When the (010) facet of Ga$_{2}$MoTi$_{3}$ in Cmmm (12.9 Å thick) is calculated with SevenNet-0 (machine-learned potential), the surface energy is 1.36 J/m².